Calculations on Li2WO4 (I-42d) with DFT (r2SCAN) yield a net spin moment of 0.0 μ_B/atom. With DFT (PBEsol), we obtain for Hf3Sn (P63/mmc) a net spin moment of 0.0 μ_B/atom. Calculations on trigonal Cd2SrAs2 (P-3m1, #164) with DFT (r2SCAN) yield a net spin moment of 0.0 μ_B/atom. With DFT (r2SCAN), we obtain for hexagonal HfMgB4 (P6/mmm, #191) a net spin moment of 0.0 μ_B/atom. With r²SCAN+rVV10, we obtain for monoclinic Na3HI2 (C2/c, #15) a net spin moment of 0.0 μ_B/atom. With DFT (r2SCAN), we obtain for cubic Ag3VO4 (silver orthovanadate) (P-43n, #218) a net spin moment of 0.0 μ_B/atom. With r²SCANh, we obtain for monoclinic GaCu23BiAs6PS32 (Cm, #8) a net spin moment of 0.0 μ_B/atom. With r²SCAN+rVV10, we obtain for orthorhombic K2InHF2Se2 (C222_1, #20) a net spin moment of 0.0 μ_B/atom. Calculations on La4Ti3O12 (P-1) with DFT (r2SCAN) yield a net spin moment of 0.0 μ_B/atom. With r²SCAN+U, we obtain for rhombohedral W7La6O30 (R-3, #148) a net spin moment of 0.0 μ_B/atom. Calculations on monoclinic BaRa2K2O4 (Cm, #8) with DFT (r2SCAN) yield a net spin moment of 0.0 μ_B/atom. Calculations on tetragonal ordered SrZr0.5Ti0.5N2 (P4/nmm, #129) with DFT (r2SCAN) yield a net spin moment of 0.0 μ_B/atom. Calculations on orthorhombic SnBa2 (Pnma, #62) with r²SCAN+rVV10 yield a net spin moment of 0.0 μ_B/atom. Calculations on hexagonal Al3Sc5 (P6_3/mcm, #193) with DFT (r2SCAN) yield a net spin moment of 0.0 μ_B/atom. Calculations on monoclinic NbHfO4 (P2_1, #4) with SCAN (remark: the magnetic order is undecided) yield a net spin moment of 0.2 μ_B/atom. With OFR2, we obtain for Ni8Zn3Ga3Sn10 (R3m) a net spin moment of 0.0 μ_B/atom. Calculations on monoclinic HfBi24Pb3Te12Se12S4 (Cm, #8) with DFT (r2SCAN) yield a net spin moment of 0.0 μ_B/atom. With DFT (r2SCAN), we obtain for rhombohedral Ti8Rb3O8N4 (R32, #155) a net spin moment of 0.0 μ_B/atom. Calculations on triclinic V9RhCr2Mg6O24 (P-1, #2) with r²SCAN+U yield a net spin moment of 0.3 μ_B/atom. Calculations on orthorhombic SrRbB3O6 (C222_1, #20) with DFT (r2SCAN) yield a net spin moment of 0.0 μ_B/atom. Calculations on tetragonal VTi2Si2 (P4/mbm, #127) with DFT (r2SCAN) (remark: the magnetic order is undecided) yield a net spin moment of 0.0 μ_B/atom. Calculations on IrSiPo (P21/c) with r²SCANh yield a net spin moment of 0.0 μ_B/atom. With DFT (r2SCAN), we obtain for Fe2MnGa (P21/m) a net spin moment of 2.1 μ_B/atom. With DFT (r2SCAN), we obtain for orthorhombic Cd3(CO3)(SeO3)(OH)2 (Pnma, #62) a net spin moment of 0.0 μ_B/atom.